First-principles data

* OH-terminated anatase TiO2(001) (4.7 terminal OH nm⁻²), surface O atom (bonded to Ti, and to Ga of the adsorbate; accepting an H bond from O; 0.1 Å below the adsorbate-free surface's top heavy atom) beside the adsorbed product of the step O-H* + GaMe3 → O-GaMe2* + CH4, coverage 0.78 × 10¹⁴ cm⁻²: r2SCAN+rVV10 (remark: the real surface's full reconstruction is left out; the product may have lower forms) oxygen–titanium bond length 1.75 Å, surface–adsorbate O–Ga bond length 1.97 Å, acceptor···H separation in the H bond accepted from O–H 1.57 Å